Calculated properties

At the PBE0-D3(BJ)//ωB97X-D3(BJ) level, the gas-phase dissociation Sc(NH2)(NEtMe)2 → Sc(NEtMe)2 + NH2 (remark: not checked against measurements) shows a bond cleavage energy at 0 K of 4.17 eV.

At the PBEsol on r2SCAN geometries level, dissolved In in TaSi2 (P6222) (rich limits set by the pure elements or spontaneous vacancies, ignoring other compounds) (remark: the same calculation in r2SCAN missed its lab check) shows a Q (V_Si mechanism, equilibrium, Ta-rich, from the most stable site) of 2.18 eV and an equilibrium E<sub>a</sub> for Si-vacancy-assisted diffusion from the ground-state site, Si-rich of 3.05 eV.

At the r2SCAN ΔSCF on r2SCAN+rVV10 geometries level, a surface Ta atom (bonded to 5 O, and to O of the adsorbate; 1.9 Å below the adsorbate-free surface's top heavy atom) beside intact adsorbed MoO2Cl2 on a-Ta<sub>2</sub>O<sub>5</sub> with OH coverage of 4.7 nm⁻² (θ = 0.79 nm⁻²) (remark: its lab check passed, but had no case like this; one small patch, and a learned potential made the glass; the surface is metastable, as it has a lower form; its calibration, in a metal, may not carry over; less sure for a transition metal in a compound) shows a Ta 4f7/2 binding energy (referenced to the vacuum level of the adsorbate-free surface, calibrated to one measured line) of 31.06 eV.

According to RPBE, 6-atom Pd cluster on the Ti(0001) surface (putative global minimum, unreacted with the surface) (remark: the same calculation in r2SCAN+rVV10 missed its lab check; a larger cell may hold a lower, longer shape; the slab's magnetism may be an artefact) has an adatom detachment energy (one atom, final state an isolated adatom) of 0.10 eV and an energy cost of dividing into two surface-bound clusters with 4 and 2 atoms of 0.14 eV.

At the ωB97X-D3(BJ) level, the complex of In(CH<sub>3</sub>)<sub>3</sub> with Al(CH<sub>3</sub>)<sub>2</sub>F formed when In(CH<sub>3</sub>)<sub>2</sub>F and Al(CH<sub>3</sub>)<sub>3</sub> exchange ligands in the gas phase (singlet spin state) shows an entropy change from the isolated reactants at 298 K and 1 bar of -181.4 J/(mol K) and a Hirshfeld fragment charge (first reactant) of 0.06 e.

According to PBEsol, NiSi (No. 62) (MnP-type, b < a < c, uniaxial strain perpendicular to (010), transverse lattice vectors fixed) (remark: not checked against measurements; not well converged with the k-mesh, so an early peak may not be real; in r2SCAN an instability sets in before the peak) has a σ<sub>ideal</sub> (uniaxial strain, first true-stress peak) of 36.6 GPa and a critical engineering strain ε<sub>c</sub> at peak tensile stress of 31.5 %.

At the HSE06 level, interstitial Cr in luzonite-type Ga<sub>3</sub>AlAs<sub>4</sub> (alloy with an ordered atomic arrangement) (remark: a lower state may be missing; a further charge may be stable; this method missed its lab check) shows a lowest thermodynamically stable charge state of 0.00 e.

According to ωB97M-V//ωB97X-D3(BJ), gaseous TaCl4(NiPr2) (name: tetrachloro(diisopropylamido)tantalum) has a Ta 5d character of the added electron's orbital in the geometry-optimised anion of 71 %, a Cl 3p character of the added electron's orbital in the geometry-optimised anion of 22 %, a fraction of the relaxed anion's excess-electron orbital outside the occupied free-atom shells of 7 % and a r.m.s. radius of the attached electron's orbital in the geometry-optimised anion of 1.7 angstrom.

According to HSE06, a Pt substitutional on Al in Ga<sub>3</sub>AlP<sub>4</sub> (No. 215) (alloy with an ordered atomic arrangement) (remark: a charge may not be stable) has a lowest thermodynamically stable charge state of -3 e.

At the ωB97X-D3(BJ) level, the transition state of the gas-phase protolysis Ti(CH3CH(CH3)O)4 + N2H4 → Ti(CH3CH(CH3)O)3(NH2NH) + CH3CH(CH3)OH (reaction path with 2S+1 = 1) shows an imaginary-mode wavenumber (magnitude) of 1088 1/cm and a Hirshfeld fragment charge (first reactant) of -0.16 e.

According to ωB97X-D3(BJ), the gas-phase reaction MoOCl4 + Si(CH3)(OSiH3)3 → Mo(OSi(OSiH3)3)(CH3)Cl4 (second reactant: a molecular model of a methyl; surface modeled: a low-k organosilicate) (remark: the new group bends back onto the metal, which a surface may not allow) has a Hirshfeld charge on Mo in the product of 0.76 e and a Hirshfeld atomic charge of the silicon at the reaction centre in the product of 0.62 e.

At the DLPNO-CCSD(T)/CBS//B3LYP-D4 plus ωB97M-V/SMD solvation level, the Si-C bond-breaking step in the wet etch of Si(OH)F<sub>2</sub>-CH<sub>3</sub> (low-k organosilicate glass cluster model) by aqueous F⁻ with NH<sub>4</sub>⁺ (associative alternative to the most favorable pathway found, 1 M etchant as a preformed complex, 3 added explicit waters) (remark: this method missed its lab check) shows a Δ‡G at 25 °C (greatest increase from the reactants or any preceding local minimum) of 162.8 kJ mol⁻¹.